DFT results

We ran RPBE//rev-vdW-DF2 on the reaction RuCp(CO)* → Ru(Cp)* + CO* on Ru(0001) (remark: this method puts whole depositions too far uphill) and found that its reaction energy (each species adsorbed separately) is -0.29 eV. When the reaction [C2H5O]* + Hf(NMe2)4 → NMe2* + [C2H5O]Hf(NMe2)3 (Hf(NMe2)4 = tetrakis(dimethylamido)hafnium) at a full inhibitor layer of ethanol (bound by EtOH → C2H5O* + ½ H2; 5.9 per nm²) on bare Mo(110) (1.54 nm² cell) is calculated with r2SCAN+rVV10 (remark: not checked against measurements), the reaction energy (from the separated reactants to the adsorbed products) is -0.13 eV. When the reaction Ru(PhEt)(Et-chd) → Ru(PhEt)* + Et-chd (Ru(PhEt)(Et-chd) = (1-ethyl-1,4-cyclohexadiene)(ethylbenzene)ruthenium) at a full inhibitor layer of butylphosphonic acid (bound by BuPO3H2 + OH* → PC4H10O3* + H2O; 3.4 per nm²), less one molecule per cell, on amorphous SiO2 with 4.1 OH per nm² (1.45 nm² cell) is calculated with HSE06-D3(BJ)//r2SCAN+rVV10 (remark: not checked against measurements; one patch of a glass that a learned potential made; the separated products may be too high; the slab has a lower form), the reaction energy (from the separated reactants to the separated products) is 2.23 eV. We ran r2SCAN+rVV10//rev-vdW-DF2 on NHN(a) → N2(a) + H(a) on the W(110) facet (remark: not checked against measurements) and found that its reaction energy (each species adsorbed separately) is -0.54 eV. When the step BF* + H* → HF* + B* on the (111) facet of Rh is calculated with rev-vdW-DF2 (remark: not checked against measurements), the reaction energy (each species adsorbed separately) is 2.23 eV. We ran optB88-vdW//r2SCAN+rVV10 on the reaction N-H* + RuO4 → N-RuO3(OH)* on NH-terminated TiN(111) (a full NH monolayer on the sites of the next N layer) (0.93 nm² supercell) (remark: not checked against measurements; a structure isn't fully relaxed; other bonds change too) and found that its reaction energy (from the separated reactants to the adsorbed products, with the surface annealed) is -2.72 eV. When bromine loss from adsorbed MoBr4 (MoBr4* → MoBr3* + Br*) on the Mo/Si-terminated (110) slab of tetragonal MoSi2 is calculated with optB88-vdW//rev-vdW-DF2 (remark: this method puts whole depositions too far uphill), the reaction energy (each species adsorbed separately) is 0.32 eV. We ran r2SCAN+rVV10 on the reaction Si-O + HF → Si-F + H-O of one molecule with one Si-O bond in Si22C22O33H66 supercell representing low-k OSG (SiCOH) with one terminal methyl per Si (for a single site chosen for its low-energy product, bond length 1.63 Å, the Si under attack bound to 3 O and 1 C and the departing O to 2 Si at 135° to that bond) (remark: this method missed its lab check on reaction energies; the glass is a bond-switching model) and found that its reaction energy (from the free gas and the empty glass, negative if favourable) is -0.82 eV.